Simulation summary

Within r2SCAN+rVV10, BF3 on the Si(100)-(2×1):Cl surface, one Cl on every dimer atom (coverage 0.85 per nm², intact) is found to have a shortest nonbonded distance from adsorbate B to surface Cl of 3.11 Å and a largest change in B-F bond length on adsorption of 0.002 Å.